Calculated properties

Q: What does HSE06 hybrid DFT give for ZnV3O8 in Cm, No. 8?
A: The calculated least direct gap is 1.91 eV.

Task: estimate the r2SCAN meta-GGA result for Y2RuCuC in P4/mmm, No. 123.
Answer: unscreened plasma energy of free electrons 4.36 eV, least unscreened plasma energy over polarisations 3.62 eV, lowest plasmon 7.91 eV, sunlight absorbed by an opaque piece 47 %, daylight through a 10 nm film 31 % and width of hyperbolic range 0.00 eV